reaction AsH(CH=CH2)(g) + e⁻ → AsH(g) + C2H3⁻(g) / CCSD(T)//ωB97X-D3(BJ) (remark: not checked against measurements) / thermochemical threshold energy at 0 K 2.27 eV
gas-phase ion-pair formation e⁻ + SiH2Et → SiHEt⁺ + H⁻ + e⁻ / r2SCAN-D4//ωB97X-D3(BJ) (remark: not checked against measurements) / thermochemical threshold energy at 0 K 10.20 eV
gas-phase dissociative electron attachment e⁻ + MoO2(OMe)2 → MoO(OMe)2 + O⁻ / CCSD(T)//ωB97X-D3(BJ) (remark: not checked against measurements; some of this molecule's thresholds have a large triples correction; a ground state's spin is unsure) / thermochemical threshold energy at 0 K 5.21 eV
gas-phase DI channel e⁻ + SF2Cl → 2e⁻ + SF2⁺ + Cl / CCSD(T)//ωB97X-D3(BJ) (remark: not checked against measurements) / thermochemical threshold energy at 0 K 10.98 eV
the gas-phase dissociative electron attachment e⁻ + GeF(OH)3 → GeF(OH)2⁻ + OH / r2SCAN-D4//ωB97X-D3(BJ) (remark: not checked against measurements) / thermochemical threshold energy at 0 K 1.50 eV
gas-phase dissociative ionization e⁻ + Sn(OtBu)3 → Sn(OtBu)2⁺ + OtBu + 2 e⁻ / PBE0-D3(BJ)//ωB97X-D3(BJ) (remark: not checked against measurements) / thermochemical threshold energy at 0 K 9.67 eV
gas-phase dissociative ionization e⁻ + MoOCl(OiPr) → MoOCl + OiPr⁺ (rearranged) + 2 e⁻ / B2GP-PLYP-D3(BJ)//ωB97X-D3(BJ) (remark: not checked against measurements) / thermochemical threshold energy at 0 K 9.95 eV
loss of I⁻ from InBrI on gas-phase electron attachment to leave neutral InBr / B2GP-PLYP-D3(BJ)//ωB97X-D3(BJ) (remark: not checked against measurements) / thermochemical threshold energy at 0 K -2.02 eV
gas-phase dissociative electron attachment e⁻ + Nb(vinyl)Cl4 → Nb(vinyl)Cl3 + Cl⁻ / B2GP-PLYP-D3(BJ)//ωB97X-D3(BJ) (remark: not checked against measurements) / thermochemical threshold energy at 0 K -0.29 eV
the gas-phase dissociative ionization e⁻ + AlMe(OMe)2 → Al(OMe)2 + CH3⁺ + 2 e⁻ / B2GP-PLYP-D3(BJ)//ωB97X-D3(BJ) (remark: not checked against measurements) / thermochemical threshold energy at 0 K 13.29 eV
the gas-phase dissociative ionization e⁻ + PH2Cl → PHCl + H⁺ + 2 e⁻ / ωB97M-V//ωB97X-D3(BJ) (remark: not checked against measurements) / thermochemical threshold energy at 0 K 16.73 eV
gas-phase dissociative ionization e⁻ + ZnEt(NHtBu) → ZnEt + NHtBu⁺ (rearranged) + 2 e⁻ / ωB97M-V//ωB97X-D3(BJ) (remark: not checked against measurements) / thermochemical threshold energy at 0 K 8.24 eV
gas-phase negative ion formation via e⁻ + SiCl3Br → SiCl2Br⁻ + Cl / r2SCAN-D4//ωB97X-D3(BJ) (remark: not checked against measurements) / thermochemical threshold energy at 0 K 1.70 eV
gas-phase ion-pair formation e⁻ + InMe(NH3) → In(NH3)⁺ + CH3⁻ + e⁻ / CCSD(T)//ωB97X-D3(BJ) (remark: not checked against measurements) / thermochemical threshold energy at 0 K 7.13 eV
gas-phase DI channel e⁻ + NbF5(CO) → 2e⁻ + NbF4(CO)⁺ + F / r2SCAN-D4//ωB97X-D3(BJ) (remark: not checked against measurements) / thermochemical threshold energy at 0 K 13.09 eV
gas-phase dissociative ionization e⁻ + AlMeCl2 → AlMeCl⁺ + Cl + 2 e⁻ / B2GP-PLYP-D3(BJ)//ωB97X-D3(BJ) (remark: not checked against measurements) / thermochemical threshold energy at 0 K 11.96 eV